DFT results

According to r2SCAN+rVV10, NbV3Se2S6 (space group Pmm2) has a d ln μ/d ln V of the magnetic moment μ of 0.63 and a bulk modulus under hydrostatic loading of 34.6 GPa.
According to r2SCAN, monoclinic Y₂MgRhO₆ (space group P2₁/c) has an effective electron mass in the b direction of 7.3 m_0 and an electron effective mass along a direction 8° from [001] of 14 m_0.
According to r2SCAN, cubic CrMnRuSb (space group F4̄3m) has a plasma frequency ω_p of 2.66 eV, a √⟨v_F²⟩ of 2.29 ×10⁵ m/s, a ρ_0λ product of 22.8 ×10⁻¹⁶ Ω m² and a current spin polarization of 48 %.
According to r2SCAN, tetragonal SrPtSnGe₂ (space group I4mm) has an average Bader volume of Sr of 19.4 Å^3, an average Bader volume of Pt of 26.1 Å^3, an average Bader volume of Sn of 25.9 Å^3 and an average Bader volume of Ge of 20.8 Å^3.